In_3 cluster adsorbed on bare tetragonal W₂N(001) adopting the β-Mo₂N structure, lowest in energy among the flat-lying isomers; DFT-PBEsol (remark: the surface is metastable, as it has a lower form); shortest In-In bond length in the cluster 3.21 Å; distance to the nearest surface N atom 2.38 Å; cluster net charge from Bader analysis 0.09 e; Hirshfeld net spin population N↑ − N↓ of the cluster 0.0 μB; binding energy of the cluster to the surface, relative to the free cluster in the same frozen geometry (positive if bound) 7.31 eV
3-atom indium cluster on the (110) surface of tantalum, lowest in energy among the flat-lying isomers; r²SCAN+rVV10; shortest In-In bond length in the cluster 2.98 Å; distance to the nearest surface Ta atom 2.90 Å; cluster net charge from Bader analysis -0.48 e; Hirshfeld net spin population N↑ − N↓ of the cluster 0.0 μB; binding energy of the cluster to the surface, relative to the free cluster in the same frozen geometry (positive if bound) 6.94 eV
2-atom In cluster supported on α-cristobalite SiO₂(101) with a single-silanol density of 4.9 nm⁻², lowest in energy among the flat-lying isomers; r²SCAN+rVV10; shortest In-In bond length in the cluster 2.97 Å; distance to the nearest surface O atom 2.57 Å; cluster net charge from Bader analysis 0.16 e; Hirshfeld net spin population N↑ − N↓ of the cluster 1.6 μB; binding energy of the cluster to the surface, relative to the free cluster in the same frozen geometry (positive if bound) 0.75 eV
5-atom In cluster on Ru(0001), with a full layer of H in fcc hollows, lowest in energy among the heaped or upright isomers; r²SCAN+rVV10; shortest In-In bond length in the cluster 3.08 Å; distance to the nearest surface H atom 2.10 Å; cluster net charge from Bader analysis 1.69 e; Hirshfeld net spin population N↑ − N↓ of the cluster 0.0 μB; binding energy of the cluster to the surface, relative to the free cluster in the same frozen geometry (positive if bound) 6.41 eV
4-atom indium cluster on an unsupported MoS₂ monolayer with one out of 16 upper-layer S atoms missing, lowest in energy among the flat-lying isomers; r²SCAN+rVV10 (remark: the flat form isn't level); shortest In-In bond length in the cluster 3.02 Å; distance to the nearest surface Mo atom 2.84 Å; cluster net charge from Bader analysis 1.43 e; Hirshfeld net spin population N↑ − N↓ of the cluster 0.0 μB; binding energy of the cluster to the surface, relative to the free cluster in the same frozen geometry (positive if bound) 4.99 eV